Computed values

[HSE06] V3TiC4 (Cmmm, No. 65) (remark: without LO-TO splitting): highest zone-center phonon = 785 cm-1
[r2SCAN] CaMgAu2Sn (I-4m2, No. 119) (remark: without LO-TO splitting): highest zone-center phonon = 244 cm-1